- trigonal Te, (0001) face, 7.9 Å thin film: DFT (LDA) surface energy 0.8 J/m2
- TlCuSe<sub>2</sub> (space group I-42d, No. 122), (110) face, 4.1 Å thin film: DFT (LDA) (remark: doubtful: it includes the strain energy of another functional's geometry) surface energy 0.5 J/m2
- Ge<sub>2</sub>SiC (space group P3m1, No. 156), (11-20) face, 7.2 Å thin film: DFT-PBE surface energy 0.6 J/m2
- ordered Ge<sub>0.5</sub>Si<sub>0.5</sub>O<sub>2</sub> (space group P2<sub>1</sub>, No. 4), (100) face, 4.4 Å thin film: DFT-PBEsol surface energy 0.5 J/m2
- hcp Ag (space group P6<sub>3</sub>/mmc, No. 194), (0001) face, 12.1 Å thin film: EAM (force field) surface energy 0.9 J/m2; vs experiment: Ag (Fm-3m): mean surface energy = 1.14 J/m² (crystal-vapor)
- LaSbTe (space group P4/nmm, No. 129), (100) face, 4.4 Å thin film: DFT-PBEsol surface energy 0.6 J/m2
- CrCo2Al (space group Fm-3m), (110) surface, 8.0 Å film: PET-OMat-S (machine-learned potential) surface energy 2.3 J/m2
- Li<sub>4</sub>NF (space group I4<sub>1</sub>/a, No. 88), (001) face, 7.4 Å thin film: PET-MAD-S 1.6 (machine-learned potential) surface energy 0.7 J/m2